First-principles data

When a freestanding sheet of ordered Ta0.5Nb0.5SeSI2 is calculated with PBE, the energy of mixing from NbSeSI2 and TaSeSI2 as such sheets is -1.669 meV/atom.